Calculated properties

formula & symmetry & system & functional & result \\
\hline
CrAs$_{2}$ & No. 34 & external pressure of 7.5 GPa & hybrid DFT (HSE06) & maximum local spin moment 2.849 Bohr magnetons \\
Mg$_{2}$AuAlTe$_{4}$ & No. 121 & in the unit cell of Mg$_{2}$AgAlTe$_{4}$ & MACE-MPA-0 (machine-learned potential) & single-crystal elastic constant C44 16.22 GPa; polycrystalline Poisson's ratio ν (Hill average) 0.361; isotropic aggregate V$_{P}$ 3.342 km s⁻¹; transverse sound velocity v$_{t}$ of the polycrystalline aggregate 1.558 km s⁻¹; Debye characteristic temperature from elastic data 162.8 K \\
Cu$_{4}$Si & No. 87 & uniaxial strain ∥ [110]: +0.5% & DFT-LDA & average DOS within approximately ±0.2 eV of the Fermi level 0.254 states/eV per atom \\
HgInTeI & No. 156 & -1.6% equibiaxial strain in (0001) & SCAN & electron band mass 0.14 m₀ \\